We ran rev-vdW-DF2 on the band of the scissor of CH2 bonded to C and Mo (one mode per cell) at the reacting site after the step O-MoCl4* + BEt3 → O-MoEtCl3* + BEt2Cl (earlier: MoCl5 binds at O-H and loses Cl as HCl) on Q³ α-cristobalite SiO2(101) surface (4.9 SiOH nm⁻²) (A_cell = 1.6 nm²) (remark: such values missed their lab check in r2SCAN+rVV10; the product may have lower forms) and found that its ω_harm is 1404 cm^-1.